{"compound": "rhombohedral Zn2CdMgS4", "space_group": "R3m", "system": "-1.5% biaxial strain parallel to (0001)", "method": "PBEsol", "direction-averaged hole mass m_h (harmonic mean) [m₀]": 0.513, "strain energy per atom [meV atom⁻¹]": 3.849, "average in-plane normal stress (+ tensile, − compressive) [GPa]": -1.801}
{"compound": "rhombohedral Sn3TiS7Se", "space_group": "R3m", "system": "[0001] axis strained by +2%, remaining dimensions unchanged", "method": "LAK", "remark": "doubtful", "direction-averaged hole mass m_h (harmonic mean) [m₀]": 1.037}
{"compound": "rhombohedral ScCsSSe", "space_group": "R3m", "method": "PBEsol", "direction-averaged hole mass m_h (harmonic mean) [m₀]": 0.426, "shear modulus (VRH average) [GPa]": 28.42, "VRH Young's modulus [GPa]": 70.86, "elastic stiffness c11 [GPa]": 82.11, "elastic stiffness c12 [GPa]": 24.17}
{"compound": "rhombohedral PdSrSb2O6", "space_group": "R3", "method": "PBEsol", "remark": "doubtful", "direction-averaged hole mass m_h (harmonic mean) [m₀]": 5.487}